DFT results

With r2SCAN, we obtain for an H atom (neighbours Ga at 1.58 Å (which has 3 O), In at 2.23 Å (4 O); nearest O at 2.29 and 2.47 Å) at an O vacancy holding one H (charge 0; as H on metal; the missing O was bonded to 2 In, 1 Ga and 1 Zn; nearest metals In at 2.0 Å, In at 2.1 Å, In at 2.5 Å, Zn at 2.6 Å and Ga at 3.2 Å) in amorphous In-Ga-Zn oxide (In:Ga:Zn = 3:1:1) (remark: not checked against measurements; a learned potential made the glass; this form is never the stable one in HSE06) a ¹H Fermi contact hyperfine coupling of 51.4 MHz, a ¹H hyperfine coupling tensor principal component (smallest in magnitude) of 49.6 MHz, a middle eigenvalue of the ¹H hyperfine matrix (ordered by magnitude) of 51.3 MHz and a strongest principal hyperfine coupling to the hydrogen-1 nucleus of 53.3 MHz.

Calculations on an H atom (neighbours Ga at 1.91 Å (which has 4 O), In at 2.43 Å (4 O); nearest O at 2.13 and 2.41 Å) with the most spin in its sphere at interstitial H (charge 0; as H on metal; nearest metals Ga at 1.9 Å, In at 2.4 Å, In at 2.5 Å, In at 2.6 Å and Ga at 2.9 Å) in amorphous In-Ga-Zn oxide (In:Ga:Zn = 3:2:1) with r2SCAN (remark: a learned potential made the glass; this form is never the stable one in HSE06) yield a ¹H Fermi contact hyperfine coupling of 1057 MHz, a ¹H hyperfine coupling tensor principal component (smallest in magnitude) of 1052 MHz, a middle eigenvalue of the ¹H hyperfine matrix (ordered by magnitude) of 1056 MHz and a strongest principal hyperfine coupling to the hydrogen-1 nucleus of 1063 MHz.

Calculations on an H atom (nearest O at 0.974 and 2.12 Å; its O has Zn at 2.06 Å (which has 4 O), Zn at 2.08 Å (5 O), In at 2.23 Å (7 O)) at an O vacancy holding two H (charge +1; as one H on metal and a hydroxyl; the missing O was bonded to 1 In and 2 Ga; nearest metals Ga at 2.0 Å, Ga at 2.2 Å, In at 2.3 Å, Zn at 2.9 Å and Zn at 3.0 Å) in amorphous form of InGaZnO₄ with HSE06 on r2SCAN geometries (remark: not checked against measurements; a learned potential made the glass; it may ionize in a larger cell; this form is never the stable one in HSE06) yield a ¹H Fermi contact hyperfine coupling of -12.5 MHz, a ¹H hyperfine coupling tensor principal component (smallest in magnitude) of 13.8 MHz, a middle eigenvalue of the ¹H hyperfine matrix (ordered by magnitude) of -24.2 MHz and a strongest principal hyperfine coupling to the hydrogen-1 nucleus of -27.3 MHz.

Calculations on an H atom (no metal; nearest O at 2.75 and 2.83 Å; H at 0.746 Å) at an O vacancy holding two H (charge +1; as H2; the missing O was bonded to 3 Ga; nearest metals Ga at 1.7 Å, Ga at 2.6 Å, Ga at 2.8 Å, Ga at 2.9 Å and Ga at 3.4 Å) in amorphous ternary oxide containing gallium and zinc in a mole ratio of 5 to 1 with LAK on r2SCAN geometries (remark: not checked against measurements; a learned potential made the glass; this form is never the stable one in HSE06) yield a ¹H Fermi contact hyperfine coupling of 4.2 MHz, a ¹H hyperfine coupling tensor principal component (smallest in magnitude) of 1.2 MHz, a middle eigenvalue of the ¹H hyperfine matrix (ordered by magnitude) of 2.7 MHz and a strongest principal hyperfine coupling to the hydrogen-1 nucleus of 8.6 MHz.